First-principles data

- LuWO4 in Cmmm, orthorhombic: r2SCAN energy of formation -2.82 eV per atom